DFT results

Task: estimate the DFT (r2SCAN) result for Fe2Si2Th in I4/mmm (remark: With all its spins parallel, the crystal lies 43 meV per spin above this order in r2SCAN, which is far less than in the model. So its spins don't follow the model, and none of these values can be relied on).
Answer: Néel temperature 347 K, MFA critical temperature Tc 470 K, Weiss temperature θW -282 K, spin wave (SW) bandwidth WSW 487 meV and spin-wave velocity along the fastest direction 91 km/s

Q: What does DFT (r2SCAN) give for HfLi2MnS4 in P2/m?
A: The electron band mass is 0.54 mₑ.

Task: estimate the r²SCAN + spin-orbit coupling result for AgBaBrSe in R-3m.
Answer: VB split-off energy 0.18 eV, valence-band spin splitting 0.00 meV, VB spin-splitting coefficient α 0.00 eV Å, spin splitting of the conduction band 0.00 meV and conduction-band spin-splitting constant α 0.00 eV Å

Q: What does r²SCAN+rVV10 give for Hg2InRbS4 in I222?
A: The formation enthalpy is -0.70 eV per atom.

Q: What does r²SCAN+rVV10 shifted to the HSE06 gap give for C12H9ClN4O6 in P2_1?
A: The lowest photon energy with direct absorption coefficient α_dir ≥ 1 μm⁻¹ is 2.87 eV, the calculated optical absorption onset relative to Eg is 0.00 eV, the lowest photon energy with direct absorption coefficient α_dir ≥ 10 μm⁻¹ is 3.32 eV, the optical absorption coefficient for vertical transitions at a wavelength of 589 nm is 0.00 per μm and the photovoltaic efficiency limit of a 0.5 μm film from direct optical transitions is 5.5 %.

Task: estimate the DFT (r2SCAN) result for AsLaNNi2 in Cmcm.
Answer: G-modulus 78.5 GPa, E 200 GPa, lateral contraction ratio ν 0.27, density 7.87 g/cm^3, bulk modulus (K) 148 GPa and elastic anisotropy index Aᵁ 0.10

Task: estimate the DFT (r2SCAN) result for CoPdZr4 in P4/mcc.
Answer: average QTAIM charge of Zr 0.84 e, average QTAIM charge of Co -1.85 e and average QTAIM charge of Pd -1.52 e

Task: estimate the DFT (r2SCAN) result for LaCu6In6 in Immm.
Answer: average QTAIM charge of La 1.32 e, average QTAIM charge of Cu -0.25 e and average QTAIM charge of In 0.03 e

Task: estimate the DFT (r2SCAN) result for CaIn2Mg5 in Immm.
Answer: volume-normalised absorption cross-section of a small spherical particle in water over 400–700 nm 10 μm²/μm³ and volume-normalised absorption cross-section of a small spherical particle in water over 700–1350 nm 3.1 μm²/μm³

Task: estimate the DFT (r2SCAN) result for CaEu2IrO6 in P2_1/c.
Answer: μ_Eu 6.24 μB and μ_Ir -0.76 μB

Q: What does r²SCAN+rVV10 shifted to the HSE06 gap give for C14H4N2O8Pb2 in C2/c?
A: The lowest photon energy with direct absorption coefficient α_dir ≥ 1 μm⁻¹ is 3.47 eV, the calculated optical absorption onset relative to Eg is 0.25 eV, the lowest photon energy with direct absorption coefficient α_dir ≥ 10 μm⁻¹ is 4.23 eV, the optical absorption coefficient for vertical transitions at a wavelength of 589 nm is 0.00 per μm and the photovoltaic efficiency limit of a 0.5 μm film from direct optical transitions is 1.3 %.

Q: What does DFT (r2SCAN) give for Ga2PdSr2 in C2/m?
A: The average QTAIM atomic volume of Sr is 21.4 Å^3, the average QTAIM atomic volume of Pd is 28.0 Å^3 and the average QTAIM atomic volume of Ga is 30.1 Å^3.

Task: estimate the DFT (r2SCAN) result for Al17Zn12 in I-43m.
Answer: CIELAB lightness L* 96, CIELAB a* (+ red, − green) 0.00, yellowness (b*) 0.00 and metric chroma C*ab 0.00

Task: estimate the DFT (r2SCAN) result for the 119Sn Mössbauer spectrum of CaSn2O4 in Imma.
Answer: mean IS (vs. CaSnO3 or SnO2) 1.76 mm/s

Task: estimate the DFT (r2SCAN) result for CuGaSe3Zr in Cmcm.
Answer: principal component of the electric field gradient at the copper site 0.72 ×10²¹ V/m², Cu-site field-gradient asymmetry parameter 0.62, absolute value of eQV_zz/h at the copper nucleus 3.82 MHz, frequency of the uppermost Cu NQR line 2.03 MHz, principal component of the electric field gradient at the gallium site 1.06 ×10²¹ V/m² and Ga-site field-gradient asymmetry parameter 0.48

Task: estimate the DFT (r2SCAN) result for BiIn7Sn4 in C2/m.
Answer: average QTAIM charge of In 0.13 e, average QTAIM charge of Sn -0.16 e and average QTAIM charge of Bi -0.29 e